Simulation summary

Compound  Space group  Case  Method  Remark  Result
Mg at the Σ13 (510)[001] symmetric tilt grain boundary in bcc Mo  -  one solute atom per 0.76 nm²  DFT (PBEsol)  the same calculation in r2SCAN missed its lab check  segregation energy at the most stable site, relative to a substitutional site in bulk Mo (negative = favorable segregation) -0.77 eV
suspended 8-cation-layer-thick membrane cut parallel to the (011) plane of polar orthorhombic HfO2 (Pmn2_1)  -  indexed with a = 3.4 Å, b = 5.1 Å, c = 3.8 Å, no adsorbates, positive and negative faces defined by the polarization of the unrelaxed slab  LDA on r2SCAN+rVV10 geometries  not checked against measurements; the film left that phase as it relaxed, and what it became depends on the search; the phase may yet survive in DFT; a lower form may have been missed  surface excess energy per unit area relative to the parent crystal, averaged over both sides 0.964 J m-2; energy measured from that of the bulk P21/c monoclinic structure 264.4 meV per cation; E_vac(P+ face) − E_vac(P− face) 0.00 eV
In-Ga-Zn oxide (amorphous, 2:3:1 metal atomic ratio)  -  O atom (bonded to 2 In and 1 Ga; 3.61 Å from the defect) at interstitial H (charge +1; as a hydroxyl; nearest metals Ga at 2.4 Å, Ga at 2.7 Å, In at 2.7 Å, Zn at 2.8 Å and Ga at 2.9 Å)  LAK on r2SCAN geometries  such values missed their lab check; a learned potential made the glass  ¹⁷O NMR quadrupolar coupling parameter C_Q 4.37 MHz
tantalum carbide (TaC)  #225  randomly placed Cl atoms on C sites, mean over directions with stationary atoms, defect-to-lattice-site ratio 2.9:100, or 6% of the carbon positions  PBEsol + Kubo-Greenwood  not checked against measurements  residual resistivity ρ_0 43.0 micro-ohm cm; concentration-normalised residual resistivity of the defects 15 μΩ cm per % of sites
Hf(NMe2)4 adsorbed on bare monoclinic ZrO2(-111)  -  non-dissociative adsorption, θ = 0.75 nm⁻²  r2SCAN+rVV10  -  length of the shortest adsorbate-to-surface N-Zr bond 2.31 angstrom; length of the shortest adsorbate-to-surface Hf-O bond 2.17 angstrom; largest Δd(Hf-N) on adsorption 0.247 angstrom; largest Δd(C-N) on adsorption 0.025 angstrom; largest Δd(C-H) on adsorption 0.013 angstrom
reaction Ti(C6H6)2* → Ti(cyclo[CCHCHCHCHCH])(C6H6)* + H* on Si-terminated C49-TiSi2(021) (axes a < c < b)  -  -  rev-vdW-DF2  -  C-H bond length in the transition state (breaking bond) 1.70 angstrom; transition-state imaginary-mode wavenumber with immobile slab atoms, sign dropped 220 cm^-1; Q_ads^TS (Bader, net) -0.28 e; zero-point energy contribution to the forward activation barrier -0.13 eV
ZnCl2 adsorbed on hydroxylated wurtzite ZnO(10-10), with 3.0 terminal OH, 3.0 bridging OH and 3.0 H2O per nm²  -  coverage 0.75 per nm², intact  r2SCAN+rVV10  not checked against measurements; a bond of the surface opens  E_ad (negative values indicate attraction to the surface) -2.24 eV
bcc Mo(110) under a thin melt-quenched Ta layer  -  28 atoms/nm² layer, averaged over 2 samples, 112 Å² surface cell  LAK + Boltzmann transport  the same calculation in r2SCAN missed its lab check; a learned potential made the layer; so thin a layer can crystallize, which makes the result depend on the cell; the samples are probably one ordered structure  1 - p (0 for a specular surface) 0.089; excess resistivity × film thickness per surface, thick-film limit, mean over current directions 0.97 μΩ cm nm; (ρ_film − ρ_0)·t/2 for a thick film with two identical surfaces, j ∥ [001] 1.20 μΩ cm nm; (ρ_film − ρ_0)·t/2 for a thick film with two identical surfaces, j ∥ [1-10] 0.74 μΩ cm nm
isolated neutral Si–Tc diatomic system  -  lowest electronic state found, unrestricted calculation  scalar-relativistic Hartree-Fock  unlike r2SCAN's  twice the total spin projection (2S_z) at 0.4 Å 3; twice the total spin projection (2S_z) at 1.2 Å 3; twice the total spin projection (2S_z) at 1.3 Å 3; twice the total spin projection (2S_z) at 1.4 Å 3
surface reaction SiHI2_ads → SiI2_ads + H_ads on NiSi(010) terminated by both Ni and Si atoms (axis convention b < a < c)  -  -  rev-vdW-DF2  the barrier may be far too high, as the path may not begin at the reactant's lowest pose  Si-H bond length in the transition state (breaking bond) 2.03 angstrom; transition-state imaginary-mode wavenumber with immobile slab atoms, sign dropped 363 cm^-1; Q_ads^TS (Bader, net) -0.68 e; zero-point energy contribution to the forward activation barrier -0.05 eV
magnesium oxide (MgO)  -  P substituting for O (P_O), N_defect = 1e20 cm^-3, charge state -1, free-carrier scattering omitted  r2SCAN + T-matrix and Boltzmann transport  this method missed its lab check on dopants that give free carriers; the defect's scattering is probably a little low  mean phonon-defect scattering rate at 2 THz (force-constant perturbation only) 0.24 ns⁻¹; mean phonon-defect scattering rate at 3 THz (force-constant perturbation only) 1.8 ns⁻¹; mean phonon-defect scattering rate at 4 THz (force-constant perturbation only) 9.5 ns⁻¹; mean phonon-defect scattering rate at 6 THz (force-constant perturbation only) 290 ns⁻¹; mean phonon-defect scattering rate at 8 THz (force-constant perturbation only) 200 ns⁻¹; mean phonon-defect scattering rate at 12 THz (force-constant perturbation only) 260 ns⁻¹
CH3CH2OH on clean Ru(0001)  -  non-dissociative adsorption, θ = 0.99 nm⁻²  vdW-DF2  -  length of the shortest adsorbate-to-surface O-Ru bond 2.39 angstrom
bare β-Si3N4(0001)  -  S atom (bonded to 2 H, and to Si of the surface) of intact adsorbed H2S, coverage 0.67 per nm²  r2SCAN+rVV10  the surface is metastable, as it has a lower form; at best metastable, as a reacted form is lower  smallest bond length d(S–H) 1.35 angstrom; S-H bond length (max) 1.36 angstrom; adsorbate–substrate bond distance d(S–Si) 2.31 angstrom; Δz above the uppermost heavy atom of the adsorbate-free surface 1.5 angstrom
B2 NiAl  -  Sn substituting for Ni (Sn_Ni)  r2SCAN meta-GGA  not checked against measurements  isotropic elastic dipole (positive for lattice expansion) 16.3 eV
SiCl2OCH3 adsorbed on the Si-terminated TaSi2(10-12) surface  -  -  rev-vdW-DF2  -  maximum Si-Cl bond length within the adsorbate 2.10 angstrom
gas-phase reaction CF3CHO → CF3CO + H  -  -  rev-vdW-DF2//PBE0-D3(BJ)  not checked against measurements  reaction enthalpy Δ_rH at T = 298 K 378.5 kJ mol⁻¹
the gas-phase reaction Ni(EtCp)2 → Ni(EtCp)(CH3) + cyclo[C(CH2)CHCHCHCH]  -  -  r2SCAN-D4//PBE0-D3(BJ)  the same calculation in ωB97M-V missed its lab check on main-group barriers; the saddle lies below the separated products; a bond opens before this saddle, over an unknown barrier  transition-state enthalpy relative to reactants at 298 K, one step 246.9 kJ mol⁻¹
gaseous SiH3(OCH2CF3)⁺  -  doublet, in loosely held pieces, cation of: (2,2,2-trifluoroethoxy)silane  ωB97X-D3(BJ)  -  zero-point energy 1.785 eV
shorted MIM structure with nickel-terminated NiAl(001) plates and a (001)-oriented P4mm KNbO3 insulator  -  17-cation-layer film, KO termination, CsCl-structured NiAl strained to the film lattice, abrupt monodomain model  RPBE on r2SCAN+rVV10 geometries  the same calculation in r2SCAN+rVV10 missed its lab check; a band edge is near the Fermi level in r2SCAN+rVV10, so carriers may spill into the film; includes any change in the interface's bonding  electron barrier with polarization pointing away from the electrode minus that with it pointing toward the electrode 0.77 eV
[Ga(C2H5O7P2)(OH)(H2O)2]⁻ anion in water  -  trigonal bipyramidal, singlet, ligand bound by 2 phosphoryl O, protonated at alcohol O and phosphoryl O; ligand, in any protonation state: 1-hydroxyethane-1,1-diphosphonate  B3LYP-D4/C-PCM with no outer waters  -  shortest bond length from Ga to the ligand's phosphoryl O 1.882 Å; longest bond length from Ga to the ligand's phosphoryl O 1.897 Å; Ga–OH bond length 1.820 angstrom; distance from Ga to the nearest coordinated water oxygen 2.091 angstrom; maximum Ga–O(water) bond length 2.106 angstrom
mono-H-terminated Si(100)-(2×1) (one H bonded to each dimer atom)  -  etch step (*Si)SiH3 + *Si-H → *Si-*Si + SiH4(g), where the two that stay were already bonded before the step (SiH4 leaving, with a neighbour's H; once the site has reacted with 2 H2), 1.18 nm² surface cell  transition-state theory on HSE06-D3(BJ)//r2SCAN+rVV10 with a CCSD(T) cluster correction  r2SCAN+rVV10 missed its lab check on barriers; a lower path may exist  log10 of the rate constant of the barrier-crossing step at 25 °C, with k in s⁻¹ -22.7; log10 of the rate constant of the barrier-crossing step at 250 °C, with k in s⁻¹ -7.2; log10 of the rate constant of the barrier-crossing step at 600 °C, with k in s⁻¹ 1.1
reaction [Au(H2O)2]⁺ + NH2OH ⇌ [Au(NH2OH)(H2O)]⁺ + H2O in aqueous solution  -  ligand, in any protonation state: hydroxylamine  r2SCAN-D4/SMD//B3LYP-D4 with no outer waters  the same calculation in ωB97M-V/SMD missed its lab check; the method's mean absolute error on like measurements is 8.8 log units  log K for binding at 25 °C 12.0
gas-phase negative ion formation via e⁻ + NbF5(CO) → NbF4(CO)⁻ + F  -  -  ωB97M-V//ωB97X-D3(BJ)  not checked against measurements  thermochemical threshold at 0 K 3.12 eV
hexagonal La2O3  P-3m1  N on O's site, in its lowest form at each charge  HSE06 hybrid DFT  not checked against measurements  relaxation volume ΔV_rel of the 0 charge state 3.3 Å³
gas-phase reaction AgCl(SMe2) → AgCl + Me2S  -  -  ωB97M(2)//PBE0-D3(BJ)  not checked against measurements  bond strength as the dissociation enthalpy at T = 298 K 132.9 kJ mol⁻¹
InGaZnO4 (amorphous, low density, 5.24 g/cm³)  -  O atom (bonded to 2 In, 1 Ga and 1 Zn; 3.12 Å from the defect) at interstitial H (charge +1; as a hydroxyl; nearest metals Zn at 2.6 Å, Zn at 2.6 Å, In at 2.8 Å, In at 2.9 Å and Ga at 3.2 Å)  HSE06 on r2SCAN geometries  such values missed their lab check; a learned potential made the glass  ¹⁷O NMR quadrupolar coupling parameter C_Q 2.29 MHz
2×2 adatom structure of clean Ge(111)  -  reaction SiH2Cl2(g) → SiHCl2* + H* (dissociative adsorption; SiHCl2 goes to the Ge rest atom and H to the Ge adatom) at an adatom and the nearest rest atom (bare Ge and bare Ge), 1.66 nm² surface cell  transition-state theory on HSE06-D3(BJ)//r2SCAN+rVV10  r2SCAN+rVV10 missed its lab check on barriers  log10 of the number of barrier crossings per second per free site from the gas at 1 Torr, 300 °C -0.1; log10 of the number of barrier crossings per second per free site from the gas at 1 Torr, 400 °C 0.1; log10 of the number of barrier crossings per second per free site from the gas at 1 Torr, 500 °C 0.2; lg(k/s⁻¹), adsorbed state → TS, at 300 °C 6.0; lg(k/s⁻¹), adsorbed state → TS, at 400 °C 6.8; lg(k/s⁻¹), adsorbed state → TS, at 500 °C 7.4
isolated neutral Cu–La diatomic system  -  lowest electronic state found, unrestricted calculation  scalar-relativistic LDA  unlike r2SCAN's  twice the total spin projection (2S_z) at 0.3 Å 2; twice the total spin projection (2S_z) at 0.35 Å 2; twice the total spin projection (2S_z) at 0.4 Å 2
sapphire (Al2O3)  -  interstitial H complexed with C substituting for O (H_i–C_O), charge +3, C1 symmetry, local vibrational mode: the 2nd highest of 4, a bend or wag of H across its bond to C  HSE06 at r2SCAN's lattice  -  harmonic frequency 1657 cm^-1
Ga-Zn-O in the amorphous phase (Ga:Zn at. ratio 1:2)  -  O atom (bonded to 2 Ga and 2 Zn; to 1 Ga and 2 Zn without the defect; 2.73 Å from the defect) at an O vacancy holding two H (charge 0; as two H on metals; the missing O was bonded to 2 Ga and 1 Zn; nearest metals Ga at 1.8 Å, Zn at 2.0 Å, Zn at 2.5 Å, Zn at 2.6 Å and Zn at 3.5 Å)  r2SCAN meta-GGA  such values missed their lab check; a learned potential made the glass; includes a lasting rearrangement of the glass  ¹⁷O NMR quadrupolar coupling parameter C_Q -2.48 MHz; asymmetry η_Q of the quadrupole coupling tensor 0.83
W(110) (clean surface)  -  surface W atom (bonded to 10 W, and to N of the adsorbate; 0.1 Å above the adsorbate-free surface's top heavy atom) beside intact adsorbed SiMe3(NMe2), θ = 0.88 nm⁻²  PBEsol ΔSCF on r2SCAN+rVV10 geometries  its lab check passed, but had no case like this  binding energy of the W 4f7/2 photoemission line (zero at the Fermi level, calibrated using one measured line) 31.30 eV; W 4f7/2 CLS relative to the substrate component -0.09 eV
In-doped wurtzite AlN with In on 16.7% of cation sites  -  (0001) film, biaxial strain ε = -1%, one quasi-random cation arrangement in an Al40In8N48 cell  r2SCAN+rVV10  this method missed its lab check  ε_∞,⊥ 4.55; optical dielectric constant along the c-axis 4.79